Calculated properties

compound, symmetry, theory, result
In3 O4, "P-3, #147", r2SCAN meta-GGA, calculated band-gap energy 0.00 eV
Sb2 Se6 V1, "P-31m, #162", r2SCAN+rVV10, atomic volume 25.1 Å³/atom